First-principles data

tricarbonyl(2,3-dimethylbutadiene)ruthenium adsorbed on bare RuAl(110), coverage 1.00 per nm², intact by r2SCAN+rVV10 (remark: at best metastable, as a reacted form is lower in r2SCAN+rVV10) → largest change in C–C bond distance upon adsorption -0.024 Å